| Compound | Symmetry | System | Theory | Remark | Conduction band minimum below the vacuum level [eV] |
|---|---|---|---|---|---|
| KMg2Cd2As3 | R-3m | (11-20) surface, 6.6 Å film | SOGGA | - | 3.76 |
| Pb4SnSe2Te3 | I4mm | (100) surface, 6.7 Å film | PBEsol | - | 4.19 |
| palladium phosphide sulfide (0 0 1) | P2$_1$3, cubic | 11.6 Å thick film | rMS-RPBEl | - | 4.93 |
| O$_6$Os$_2$Sr (11$\bar{2}$0) | P$\bar{3}$1m, trigonal | 10.6 Å thick film | r2SCAN | doubtful: the cells may differ in a second way, such as a distortion that only some of them made, so their differences needn't come from the stated change | 4.57 |
| Ir2S3 | Pbcn | (010) surface, 12.0 Å film | PBEsol | - | 5.28 |
| CdS$_2$TeZn$_2$ (11$\bar{2}$0) | P3m1, trigonal | 10.2 Å thick film | SG4 | - | 3.88 |
| HC2N3 | Cmc21 | (110) surface, 7.7 Å film | PBEsol | - | 3.59 |
| InSbSe$_2$ (10$\bar{1}$0) | R$\bar{3}$m, rhombohedral | 9.6 Å thick film | TASK | - | 3.60 |
| ordered CuIn$_{0.5}$Ga$_{0.5}$SeTe (1 0 0) | C2, monoclinic | 8.8 Å thick film | r2SCAN | - | 3.85 |
| Ca2MnI6 | P-31m | sheet, 1 layer | HSE06 | - | 2.77 |
| Br$_6$Ca$_2$Mn | - | neutral calcium vacancy (V$_{\mathrm{Ca}}$) in a sheet, 27-site supercell | r2SCAN+rVV10 | - | 6.57 |
| KNa$_2$O$_4$V (1 0 0) | I$\bar{4}$2m, tetragonal | 5.7 Å thick film | vdW-DF-cx | - | 1.83 |
| Ca$_3$N$_3$V (0 0 1) | Cmcm, orthorhombic | 10.0 Å thick film | PBEsol | - | 2.44 |
| AuI$_6$Tl (0 1 0) | C2/m, monoclinic | 11.2 Å thick film | PBEsol | - | 4.88 |
| AsAuTe | Pca2$_1$, orthorhombic | atomically thin sheet, layer count 1 | optB88-vdW | - | 4.13 |
| Cs2NiCl5 | I4mm | (100) surface, 14.4 Å film | r2SCAN | - | 5.86 |
| S$_4$Se$_2$Sn$_3$ | - | atomically thin sheet | rSCAN | - | 5.26 |
| cesium hexafluorobromate (11$\bar{2}$0) | R$\bar{3}$m, rhombohedral | 11.5 Å thick film | PBEsol | - | 4.42 |
| Br$_3$K$_2$Tl (0 1 0) | Immm, orthorhombic | 16.3 Å thick film | LDA | - | 2.27 |
| HfGeO4 | I41/amd | (100) surface, 10.0 Å film | HSE06 | - | 3.23 |
| AlAsFNaO$_4$ (0 1 0) | C2/c, monoclinic | 8.5 Å thick film | PBEsol | - | 4.06 |
| ordered CaS$_{0.8}$Se$_{0.2}$ (0 1 0) | C2/m, monoclinic | 6.0 Å thick film | PBEsol+D3 | - | 2.30 |
| Na2SrO2 | P-3m1 | (11-20) surface, 5.6 Å film | r2SCAN | - | 1.64 |
| Ga$_2$GeS (1 1 0) | I$\bar{4}$2d, tetragonal | 15.8 Å thick film | HSE06 | - | 3.71 |